Formula, Space group, Functional, Net magnetic moment [μB/atom]
orthorhombic Bi4O5S, #37, r2SCAN+rVV10, 0.00
monoclinic Pt2Sb3V, #8, r2SCAN+rVV10, 0.03
triclinic Cr2O12Si5, #1, r2SCAN+U, 0.00
Ag2Nb2S5, Pmc21, r2SCAN+rVV10, 0.00